DD-PBE0 on HSE06 geometries run on 4H-SiC, Be-Ti pair (Be_Si–Ti_Si), 4H polytype, charge 0, spin 1, on the hexagonal site of Si and the quasi-cubic site of Si, about Cs symmetry, nucleus: Si with 4 C at 1.87 to 1.90 Å, 1.87 Å from the atom with the most spin, mean of 2 alike (remark: rough, as it's sensitive to the k-mesh; the isotropic part lacks core polarization) finished: ²⁹Si Fermi contact term = 11.1 MHz, ²⁹Si dipolar hyperfine coupling T (A∥ = a_iso + 2T) = -1.34 MHz
r2SCAN meta-GGA run on indium zinc oxide (amorphous, 2 In per 1 Zn), O atom (neighbours Zn at 2.03 Å (which has 4 O), In at 2.17 Å (5 O), In at 2.18 Å (5 O), In at 2.31 Å (5 O)), defect-free, quenched sample 4 (remark: not checked against measurements; a learned potential made the glass) finished: initial-state chemical shift of the O 1s binding energy from its mean in the defect-free film = 0.60 eV
HSE06-D3(BJ)//r²SCAN+rVV10 run on Ge(111), with one H on each top Ge atom, etch step (*Ge)SiH2Cl + H2O(g) → *GeH + SiH2Cl(OH)(g) (H2O breaking the last Si-Ge back bond), 1.25 nm² cell (remark: its k-points omit Γ, so the gap may be too wide) finished: theoretical HOMO–LUMO gap of the thin slab before the step, including surface states = 1.82 eV, HOMO level of the slab before the etch step (E_vac = 0) = -5.01 eV, lowest unoccupied orbital energy of the initial slab on the absolute vacuum scale = -3.19 eV, theoretical thin-slab energy gap at the reaction saddle point, taking surface states into account = 1.78 eV, theoretical band gap Eg of the thin slab after reaction (surface states included, any gas-phase product removed) = 1.82 eV, slab HOMO energy vs. vacuum after reaction, with any gas-phase product removed = -4.87 eV
r2SCAN meta-GGA run on monoclinic HfO2, Sn-Ta pair (Sn_Hf–Ta_Hf), charge +1 (remark: such values missed their lab check) finished: initial-state O 1s core-level binding energy shift relative to the pristine crystal for an atom 1.1 Å from the defect center = 0.68 eV, initial-state O 1s core-level binding energy shift relative to the pristine crystal for an atom 1.5 Å from the defect center = 0.29 eV, initial-state O 1s core-level binding energy shift relative to the pristine crystal for an atom 2.5 Å from the defect center = 0.77 eV, initial-state O 1s core-level binding energy shift relative to the pristine crystal for an atom 2.6 Å from the defect center = 0.47 eV, initial-state chemical shift of the O 1s binding energy with respect to the defect-free host, averaged over 2 atoms located 2.8 Å from the center of the defect = 0.28 eV, initial-state O 1s core-level binding energy shift relative to the pristine crystal for an atom 3.0 Å from the defect center = 0.58 eV
PBEsol on r²SCAN geometries run on Ge_Ti substitutional defect in amorphous Ti38B25N37, mean over sites (remark: not checked against measurements; a learned potential made the glass) finished: substitutional energy with respect to bulk germanium and bulk titanium = 3.95 eV
r²SCAN+rVV10 run on H-covered Si0.5Ge0.5(100) surface (2×1, 1 H on each dimer atom), etch step (*Si)2(*SiH)GeH → the surface without it + GeH2(g) (GeH2 leaving, with its neighbour's H), at the Ge that starts bonded to H at 1.54, Si at 2.40, Si at 2.41 and Si at 2.44 Å, whose 2.41 Å bond breaks, whose 2.40 Å bond breaks, whose 2.44 Å bond breaks, 1.22 nm² cell (remark: its k-points omit Γ, so the gap may be too wide; one random arrangement of the alloy) finished: HOMO level of the slab before the etch step (E_vac = 0) = -5.06 eV, lowest unoccupied orbital energy of the initial slab on the absolute vacuum scale = -3.38 eV
RPBE at r²SCAN's lattice run on ZrHfO4 (space group Pc, no. 7), C-Sr pair (C_O–Sr_Hf), polar orthorhombic phase, Hf and Zr in alternate (001) planes, charge -2, at a 4-fold site of O, C1 symmetry finished: C-O bond distance at the defect site = 1.565 angstrom
TASK run on near-interfacial V_O (S added) in HfO2/Si(001), 0.3 Å into the amorphous HfO2 from interface 1, the upper (001) face of Si against HfO2 (remark: one site in one model; one charge is only metastable; the same calculation in HSE06 missed its lab check) finished: Et − Ev (+1/0), Si = -0.22 eV
RPBE run on 6-atom In nucleus on a Rh(111) substrate, unreacted with the surface (remark: the same calculation in r2SCAN+rVV10 missed its lab check; a larger cell may hold a lower, longer shape; the program warned about an electronic state) finished: energy difference between heaped or upright and flat-lying structures (former minus latter) = 0.82 eV
HSE06 hybrid DFT run on α-quartz SiO2, Ga-K pair (Ga_Si–K_i), charge +1, spin 1/2, about C1 symmetry, nucleus: O with 2 Si at 1.60 to 1.63 Å, 2.52 Å from the atom with the most spin (remark: HSE06, which gave the structure, may spread the hole too far) finished: smallest-magnitude principal value of the ¹⁷O hyperfine tensor = -3.37 MHz, ¹⁷O principal hyperfine coupling constant (middle by magnitude) = -3.44 MHz, ¹⁷O principal hyperfine coupling constant (largest in magnitude) = -39.6 MHz, core-polarization contribution to the ¹⁷O isotropic hyperfine coupling constant = 9.73 MHz
LAK on r²SCAN geometries run on amorphous 1:3:2 indium-gallium-zinc oxide, O atom (bonded to 1 In, 1 Ga and 1 Zn; 2.81 Å from the defect) at interstitial H (charge +1; as a hydroxyl; nearest metals Zn at 2.2 Å, Zn at 2.4 Å, In at 2.6 Å, Zn at 2.6 Å and Ga at 2.9 Å) (remark: such values missed their lab check; a learned potential made the glass) finished: ¹⁷O quadrupolar coupling constant C_Q = 4.50 MHz
r²SCAN+rVV10 run on wurtzite ZnO(0001) film sandwiched between two Mo(110) electrodes under short-circuit boundary conditions, 8 cation planes thick, bcc Mo strained to fit the film, single domain, at the interface that the polarization points away from (remark: not checked against measurements; an interface reacted) finished: areal density of O(film)–Mo(electrode) contacts = 24.4 per nm², shortest distance from a film oxygen atom to an electrode molybdenum atom = 2.03 angstrom, mean interfacial bond length between film O and electrode Mo = 2.18 angstrom, areal density of Zn(film)–Mo(electrode) contacts = 24.4 per nm², shortest distance from a film zinc atom to an electrode molybdenum atom = 2.66 angstrom, mean interfacial bond length between film Zn and electrode Mo = 2.89 angstrom
r²SCAN+rVV10 run on alpha-As2Se3, Co at an interstitial site (Co_i) (remark: this charge state isn't settled) finished: nearest-neighbour Co–Se distance, charge state +2 = 2.43 angstrom
HSE06 on r²SCAN geometries run on amorphous Ga-Zn oxide (Ga:Zn = 1:1), O atom (bonded to 2 Ga and 1 Zn; 2.83 Å from the defect) at an O vacancy holding one H (charge -1; as H on metal; the missing O was bonded to 1 Ga and 2 Zn; nearest metals Zn at 1.5 Å, Zn at 2.1 Å, Ga at 2.7 Å, Ga at 2.9 Å and Ga at 3.4 Å) (remark: such values missed their lab check; a learned potential made the glass; metals trap two of the electrons) finished: ¹⁷O quadrupolar coupling constant C_Q = 4.55 MHz
r²SCAN+rVV10 run on a free-standing (101) film of 6 cation layers cut from tetragonal (P42/nmc) ZrO2, indexed on a 3.6 × 3.6 × 5.2 Å cell, with 2 H2O taken up on each face, doped with 2 Al for Zr and 1 O vacancy per 45 Å² cell, dopants in the second cation layer (remark: not checked against measurements; includes a lasting rearrangement of the host) finished: Al incorporation energy with corundum as the source and monoclinic ZrO2 as the sink = 0.877 eV per Al
rev-vdW-DF2 run on the reaction RuCp(CO)2* → Ru(CO)2* + (Cp)* on Ru(10-11) (remark: this method puts whole depositions too far uphill) finished: ΔE_rxn (species adsorbed separately) = -0.49 eV